Computed values

We ran r²SCAN on interstitial C at the Σ9 (221)[1-10] symmetric tilt grain boundary in fluorite CoSi2 (one solute atom per 1.27 nm²) (remark: not checked against measurements; it's nearly two separate defects in one place) and found that its segregation energy from its most stable form, which pushes one Co off its site into an interstice, in bulk CoSi2 (negative if bound) (most stable site) is -0.46 eV.